DFT results

[r2SCAN] OsIr (space group P4/mmm): crystal density = 22.52 g/cm³, formation energy with respect to competing phases = 64 meV atom⁻¹, cohesion energy = 7.57 eV per atom, total density of states (TDOS) at EF = 0.76 per eV per atom
[r2SCAN] Ta3Co4Zn (space group Im-3m): crystal density = 12.72 g/cm³, cohesion energy = 5.66 eV per atom, total density of states (TDOS) at EF = 0.507 per eV per atom
[r2SCAN+D4] Li3SbTe3 (space group Pna21): crystal density = 4.46 g/cm³, formation energy with respect to competing phases = 50 meV atom⁻¹
[r2SCAN+U+rVV10] Ni2SnO4 (space group Fd-3m): crystal density = 6.43 g/cm³, formation energy with respect to competing phases = 74 meV atom⁻¹
[r2SCAN] Hf7SnV8W4O48 (space group P1): crystal density = 4.63 g/cm³, formation energy with respect to competing phases = 11 meV atom⁻¹, cohesion energy = 6.56 eV per atom
[PBEsol] Nb3Sn2C2 (space group R-3m): crystal density = 8.38 g/cm³, formation energy with respect to competing phases = 56 meV atom⁻¹, total density of states (TDOS) at EF = 0.55 per eV per atom
[r2SCAN] NiPtSi2 (space group Pmn21): crystal density = 9.47 g/cm³, formation energy with respect to competing phases = 21 meV atom⁻¹, cohesion energy = 5.49 eV per atom, total density of states (TDOS) at EF = 0.26 per eV per atom
[r2SCAN] Pb2CdS2F2 (space group P42/nmc): crystal density = 7.18 g/cm³, formation energy with respect to competing phases = 55 meV atom⁻¹, cohesion energy = 3.52 eV per atom
[r2SCAN+D4] Bi3Mo4Sb3Te8 (space group P3): crystal density = 6.98 g/cm³, formation energy with respect to competing phases = 76 meV atom⁻¹
[r2SCAN] Fe10BeZn (space group P4/mmm): crystal density = 7.59 g/cm³, formation energy with respect to competing phases = 37 meV atom⁻¹, cohesion energy = 4.32 eV per atom, total density of states (TDOS) at EF = 0.53 per eV per atom
[r2SCAN+rVV10] PbSeO4 (space group C2/c): crystal density = 6.86 g/cm³, formation energy with respect to competing phases = -103 meV atom⁻¹, cohesion energy = 3.95 eV per atom; vs observed: PbSeO4 (P21/c): density = 6.37 g/cm³ (293 K)
[HSE06] Ag15CuBe8Ge8O32 (space group I-4): crystal density = 6.28 g/cm³, formation energy with respect to competing phases = 43 meV atom⁻¹
[r2SCAN] NdSc7Hf8N16 (space group R-3m): crystal density = 9.28 g/cm³, formation energy with respect to competing phases = 33 meV atom⁻¹, total density of states (TDOS) at EF = 0.23 per eV per atom
[r2SCAN] Li3CuHgZnSnSiS8 (space group P1): crystal density = 3.80 g/cm³, formation energy with respect to competing phases = 12 meV atom⁻¹, cohesion energy = 3.52 eV per atom
[r2SCAN] PbMgF6 (space group R-3): crystal density = 5.23 g/cm³, formation energy with respect to competing phases = -34 meV atom⁻¹, cohesion energy = 3.98 eV per atom
[r2SCAN] Hf3N4 (space group R-3m): crystal density = 10.40 g/cm³, formation energy with respect to competing phases = 75 meV atom⁻¹; vs observed: Hf3N4 (cubic (c-Hf3N4), I-43d): density = 13.06 g/cm³
[r2SCAN+rVV10] Zr3Tl2B4 (space group P-3m1): crystal density = 9.07 g/cm³, formation energy with respect to competing phases = 81 meV atom⁻¹, cohesion energy = 6.01 eV per atom, total density of states (TDOS) at EF = 0.43 per eV per atom
[r2SCAN] Hf3Pt3GaSn2 (space group Imm2): crystal density = 12.67 g/cm³, formation energy with respect to competing phases = 54 meV atom⁻¹, cohesion energy = 6.07 eV per atom, total density of states (TDOS) at EF = 0.51 per eV per atom
[r2SCAN+rVV10] Hg3Cd8MoS12 (space group P1): crystal density = 5.52 g/cm³, formation energy with respect to competing phases = 167 meV atom⁻¹, cohesion energy = 2.85 eV per atom, total density of states (TDOS) at EF = 0.05 per eV per atom
[r2SCAN] ordered Hf1.5Zr1.5W2N3S4Cl2F (space group P3): crystal density = 6.17 g/cm³, cohesion energy = 6.00 eV per atom
[r2SCAN+U] TlCrO4Cl (space group P4/n): crystal density = 4.75 g/cm³, formation energy with respect to competing phases = 37 meV atom⁻¹
[r2SCAN] HfTi3N4 (space group Pm-3m): crystal density = 7.76 g/cm³, formation energy with respect to competing phases = 38 meV atom⁻¹, cohesion energy = 6.86 eV per atom, total density of states (TDOS) at EF = 0.41 per eV per atom
[r2SCAN+rVV10] Ba2CaMoO6 (space group I4/m): crystal density = 5.77 g/cm³, formation energy with respect to competing phases = -51 meV atom⁻¹, cohesion energy = 5.99 eV per atom
[r2SCAN+rVV10] BaMg2Bi2 (space group P3m1): crystal density = 5.49 g/cm³, cohesion energy = 2.69 eV per atom; vs observed: BaMg2Bi2 (Al2CaSi2 type, P-3m1): density = 5.95 g/cm³ (X-ray density)